First-principles data

Q: What does r2SCAN give for monoclinic (P21/c) HfO2 where Al and Y occupy 6.25% and 6.25% of the cation sites and compensating vacancies occupy 3.12% of the O sites (stress-free, one quasi-random Hf28Al2Y2O62 cell) (remark: not checked against measurements; the polar phase is strongly distorted)?
A: The energy relative to the polar Pca21 phase is -49.8 meV per formula unit.